## chlorine incorporated in place of oxygen in an amorphous oxide of In, Ga and Zn in the atomic ratio 1:3:2, at an O site originally bonded to Ga at 1.84 Å, Zn at 1.98 Å, Ga at 2.01 Å, Zn at 2.16 Å, Fermi level at the conduction band minimum, against ½Cl2 and ½O2
HSE06 (relaxed in HSE06) results
remark: a learned potential made the glass; not checked against measurements; one site in one model; a lower form of another sort isn't counted
defect formation energy E^f[X^q] for q = +1: 3.15 eV

## N on O's site in amorphous InGaZnO4, at an O site originally bonded to Ga at 2.02 Å, In at 2.11 Å, In at 2.16 Å, In at 2.29 Å, Fermi level at the conduction band minimum, against ½N2 and ½O2
DD-PBE0 results
remark: a learned potential made the glass; not checked against measurements, and a related check on crystals missed; one site in one model; includes a lasting rearrangement of the glass
defect formation energy E^f[X^q] for q = +1: 6.30 eV

## BH2 adsorbed on Mo(110) with an Cl precoverage of 5.3 nm⁻², 1.12 nm² cell
rev-vdW-DF2 results
remark: this method missed its lab check on clean surfaces; the layer rearranges into a higher form than its reference, and a lower one may exist
formation energy w.r.t. BH3(g) + H2(g): -2.10 eV
adsorption energy difference from the bare surface (positive if weaker): 0.37 eV

## Ti(CH3CH(CH3)O)3 adsorbed on Si-terminated C49-TiSi2(021) (axes a < c < b)
r2SCAN+rVV10//rev-vdW-DF2 results
remark: the same calculation in rev-vdW-DF2 missed its lab check
ΔE_form (ref. Ti(s), CH4(g), H2O(g), H2(g)): 1.57 eV

## CH2 adsorbed on Al/Ni-terminated NiAl(110) precovered with 8.5 CH3 per nm², 0.94 nm² cell
r2SCAN+rVV10//rev-vdW-DF2 results
remark: the same calculation in rev-vdW-DF2 missed its lab check on clean surfaces; the layer rearranges into a higher form than its reference, and a lower one may exist
formation energy w.r.t. CH4(g) + H2(g): 2.27 eV
adsorption energy difference from the bare surface (positive if weaker): 0.81 eV

## (CH3)3CNH adsorbed on Si-terminated TaSi2(10-12)
r2SCAN+rVV10//rev-vdW-DF2 results
remark: the same calculation in rev-vdW-DF2 missed its lab check
formation energy taking CH4(g), NH3(g) and H2(g) as reference states: 1.33 eV

## MoO2(HCl)N adsorbed on Mo/N-terminated β-Mo2N(001)
RPBE//rev-vdW-DF2 results
remark: the same calculation in rev-vdW-DF2 missed its lab check; some starts fell apart, so it may be short-lived
ΔE_form, energy zero set by solid Mo and HCl, NH3, H2O and H2 gases: -1.01 eV

## interstitial O in non-crystalline In-Zn oxide of metal ratio In:Zn = 1:3, at a site where it rests at charge 0 as a peroxide ion, with O bonded to Zn at 2.08 Å, In at 2.27 Å, and O bonded to Zn at 2.02 Å, Zn at 2.02 Å, Zn at 2.05 Å, Fermi level at the conduction band minimum, against ½O2
DD-PBE0 results
remark: a learned potential made the glass; not checked against measurements, and a related check on crystals missed; one site in one model
defect formation energy E^f[X^q] for q = 0: 1.00 eV